First-principles data

Sr2NI in R-3m
functional: r2SCAN+rVV10
CBM effective mass: 0.51 m₀